Crystal & Symmetry & Case & Theory & Result \\
\hline
GaI$_2$ & C2/m & Zn$_\text{Ga}$, sublattice concentration 1/8 & HSE06+D3(BJ) & calculated largest energy gap near the Fermi level 1.679 eV; calculated energy separation between the highest filled and lowest empty states 0.000 eV \\
Pt$_2$NiAl$_3$ & R3m & - & OFR2 & DOS within ~0.4 eV of E$_F$ 0.503 states/eV per atom \\
Cs2PbCl6 & P-3m1 & (10-10) surface, 18.9 Å film & HSE & surface energy σ 0.09 J m-2 \\
Hf$_2$TaSe$_6$ & R$\bar{3}$ & two-dimensional (2D) nanosheet, 3-layer slab & r2SCAN+rVV10 & calculated energy band gap 0.00 eV \\
CoPd$_2$ (100) surface & C2/m & thickness t = 4.8 Å & PET-OMat-S (machine-learned potential) & surface energy σ 1.81 J m-2 \\
RbYIn$_2$I$_6$ & R3 & V$_\text{In}^{0}$ (site 2 of 2), 30-atom cell, μ$_i$ = μ$_i$(pure element) & r²SCAN & formation energy E$_f$ 0.81 eV \\
Sc$_2$InAlN$_4$ (110) surface & P4mm & thickness t = 6.7 Å & r2SCAN+D3(BJ) & electron affinity (EA) 2.50 eV \\
Zr$_2$S$_3$Se & C2/m & - & r2SCAN+D3(BJ) & atomic volume 24.1 Å3/atom \\
La$_4$Co$_3$NiO$_{10}$ & P$\bar{1}$ & - & HISS & net spin moment 0.39 Bohr magnetons per atom \\
LaNi$_2$Al$_3$ & P6/mmm & V$_\text{Ni}^{0}$, supercell size: 54 atoms & r²SCAN & average outward breathing displacement of the defect's nearest neighbours 0.040 angstrom; maximum atomic displacement in the host lattice 0.070 angstrom \\
HfCoSi & Pnma & Al$_\text{Co}$, x_Al = 25% & r²SCAN & DOS within ~0.4 eV of E$_F$ 0.500 states/eV per atom \\
SrCaSi$_4$ (100) surface & I$\bar{4}$m2 & thickness t = 8.6 Å & r²SCAN & calculated energy band gap 0.00 eV \\